compound	symmetry	functional	mean ΔE for complete H₂ loss [eV per molecule]	total releasable H₂ content by weight [%]
Sr₃Ni₂H₉	P-3m1	r²SCAN	1.57	2.33